First-principles data

Crystal & Symmetry & Method & Remark & Result \\
\hline
orthorhombic HfZrPd$_{4}$ & Cmmm, no. 65 & PET-MAD-S 1.6 (machine-learned potential) & - & average volume per atom 17 A^3/atom \\
trigonal Al$_{6}$N$_{2}$PAs$_{3}$ & P3m1, no. 156 & MACE-MPA-0 (machine-learned potential) & without LO-TO splitting & ω$_{max}$(Γ) 723 1/cm \\